{"compound": "BiAgS2", "space_group": "#166", "method": "r2SCAN", "shear modulus [GPa]": 18, "Young's modulus [GPa]": 51}